Simulation summary

Crystal  Symmetry  Case  Method  Remark  Result
Sn₃In₃Au₄Sb₂  R3m, rhombohedral  under biaxial strain of +0.5% in the (0001) plane  PBEsol  -  electronic DOS in a window of about ±0.4 eV centered on the Fermi energy 0.432 states/eV per atom; strain energy 0.186 meV per atom; average in-plane stress (tensile positive) 0.140 GPa
W₃TiS₇Te  P3m1, trigonal  -  r²SCAN+D3(BJ)  -  electronic DOS in a window of about ±0.4 eV centered on the Fermi energy 0.163 states/eV per atom; Hill-averaged shear modulus G_H 36.85 GPa; modulus of elasticity (Hill average) 90.84 GPa; elastic stiffness coefficient c11 216.5 GPa; elastic stiffness coefficient c12 54.37 GPa; elastic stiffness coefficient c13 10.32 GPa
Sn₄AgAu  Imma, orthorhombic  -  PBEsol  doubtful: it relaxed to a cell whose proportions differ from the given one's by over 8%  electronic DOS in a window of about ±0.4 eV centered on the Fermi energy 0.466 states/eV per atom; energy per atom referenced to the P4/mmm atomic arrangement -0.104 meV per atom
LaAg3O4  Pm-3n  -  LDA (VWN)  -  electronic DOS in a window of about ±0.4 eV centered on the Fermi energy 0.342 states/eV per atom
PdUSb₂  P4/nmm, tetragonal  -  PBEsol+D3(BJ)  -  electronic DOS in a window of about ±0.4 eV centered on the Fermi energy 1.695 states/eV per atom; maximum local spin moment 1.667 μB
CuMnZr₂  P4/mmm, tetragonal  P4/mmm-type order, 33% pairs of dissimilar atoms  PBEsol  -  electronic DOS in a window of about ±0.4 eV centered on the Fermi energy 0.901 states/eV per atom
Pd₄ZrV₂Ge₂Si₂  Immm, orthorhombic  lattice fixed to that of Hf₂ZrPd₄Ge₂Si₂  PBEsol  -  electronic DOS in a window of about ±0.4 eV centered on the Fermi energy 0.687 states/eV per atom
NbW2Mo8  C2/m  -0.8% biaxial strain in the (010) plane  r²SCAN  -  electronic DOS in a window of about ±0.4 eV centered on the Fermi energy 0.505 states/eV per atom; strain energy 3.544 meV per atom; average in-plane stress (tensile positive) -4.556 GPa
Ga₁₂Mo  Im3̄, cubic  -  BEEF-vdW  -  electronic DOS in a window of about ±0.4 eV centered on the Fermi energy 0.352 states/eV per atom
Sn₃Cu₂Ag₂Pd₅  Imm2, orthorhombic  uniaxial strain ε = +2.4% along [001]  r²SCAN  -  electronic DOS in a window of about ±0.4 eV centered on the Fermi energy 0.353 states/eV per atom; strain energy 1.137 meV per atom; uniaxial stress (+ tensile, − compressive) 1.031 GPa
CoScGeC  Pmc2₁, orthorhombic  -  r²SCAN+rVV10  -  electronic DOS in a window of about ±0.4 eV centered on the Fermi energy 0.525 states/eV per atom
Al₈Fe₄La  I4/mmm, tetragonal  ferromagnetically ordered  LDA  -  electronic DOS in a window of about ±0.4 eV centered on the Fermi energy 0.690 states/eV per atom; spin polarization near the Fermi level -26.79 %; maximum local spin moment 1.414 μB